{"compound": "TiTaGe2", "space_group": "Pmm2", "method": "MACE-MPA-0 (machine-learned potential)", "volume [Å³/atom]": 16.4}
{"compound": "CrFe3O6", "space_group": "R3", "method": "CHGNet 0.3.0 (machine-learned potential)", "volume [Å³/atom]": 10.5}
{"compound": "Y2Al3BN6", "space_group": "P3m1", "method": "PBEsol", "remark": "doubtful: it includes the strain energy of another functional's geometry", "energy of formation [eV/atom]": -1.08}
{"compound": "CuPt-ordered InGaSb2", "method": "PBEsol", "density [g/cm³]": 5.628, "mean distance to the nearest neighbour [Å]": 2.693, "lattice constant a [Å]": 4.465, "lattice constant c [Å]": 21.95, "shortest distance from Ga to another atom [Å]": 2.646}